Calculated properties

| compound | symmetry | method | E$_{exf}$ (no vdW term) [meV/Å²] |
|---|---|---|---|
| trigonal manganese dichloride | P$\bar{3}$m1 | r2SCAN+rVV10 | 1.9 |